DFT results

- (001)-oriented pseudobrookite-type magnesium dititanate surface, 15.2-Å-thick slab: GGA-PBE ionization potential 6.11 eV